Simulation summary

According to DFT-PBE, a (100)-oriented Pb3Sn2SeTe4 surface (I4mm) (slab thickness = 4.5 Å) (remark: doubtful: it includes the strain energy of another functional's geometry) has a surface energy σ of 0.16 J m⁻².

According to DFT-PBE, a (110)-oriented HfTiSi4 surface (F222) (slab thickness = 4.3 Å) has a surface energy σ of 1.84 J m⁻².

According to DFT (LDA), the (11-20) surface of CuPt-ordered Ga2AsSb (R3m) (8.5 Å film) (remark: doubtful: it includes the strain energy of another functional's geometry) has a surface energy σ of 0.66 J m⁻².

According to PET-MAD-S 1.6 (machine-learned potential), a (11-20)-oriented HgSnNP surface (P3m1) (slab thickness = 5.9 Å) has a surface energy σ of 0.55 J m⁻².

At the DFT-PBE level, a (110)-oriented Cs2GeF6 surface (Fm-3m) (slab thickness = 9.7 Å) shows a surface energy σ of 0.14 J m⁻².

At the DFT-PBE level, the (111) surface of bcc Fe (Im-3m) (4.1 Å film) shows a surface energy σ of 2.65 J m⁻². In experiments on Fe (δ, Im-3m), the mean surface energy is 2.08 J/m² (at the melting point).

At the vdW-DF-cx level, a (11-20)-oriented LiCrSSe surface (R3m) (slab thickness = 3.6 Å) shows a surface energy σ of 0.84 J m⁻².

According to WC, a (010)-oriented PbCd4S5 surface (C2/m) (slab thickness = 5.8 Å) has a surface energy σ of 0.89 J m⁻².

At the DFT-PBEsol level, a (100)-oriented InGa2Sb3 surface (I-4m2) (slab thickness = 8.9 Å) shows a surface energy σ of 0.49 J m⁻².

According to DFT-PBEsol, the (100) surface of PdNiGeSi (Pmn21) (5.2 Å film) has a surface energy σ of 1.56 J m⁻².

According to CHGNet 0.3.0 (machine-learned potential), a (11-20)-oriented α-NaAlO2 surface (R-3m) (slab thickness = 5.7 Å) has a surface energy σ of 0.78 J m⁻².

At the DFT-r2SCAN level, the (010) surface of ZrTiNiSi3 (Amm2) (7.4 Å film) (remark: doubtful: it includes the strain energy of another functional's geometry) shows a surface energy σ of 1.63 J m⁻².

At the PW91 level, a (11-20)-oriented Si2CGe surface (P3m1) (slab thickness = 10.4 Å) (remark: doubtful: it includes the strain energy of another functional's geometry) shows a surface energy σ of 0.11 J m⁻².

According to PET-MAD-S 1.6+D3(BJ) (machine-learned potential), a (11-20)-oriented Cd2ZnS2Se surface (P3m1) (slab thickness = 4.1 Å) has a surface energy σ of 0.49 J m⁻².

According to DFT-PBEsol, a (11-20)-oriented anti-CdI2-type Ta2C surface (slab thickness = 4.6 Å) has a surface energy σ of 3.71 J m⁻².

According to PBE+U, a (100)-oriented R-MnO2 surface (slab thickness = 4.5 Å) (remark: not the ground state; doubtful: it includes the strain energy of another functional's geometry) has a surface energy σ of 1.09 J m⁻².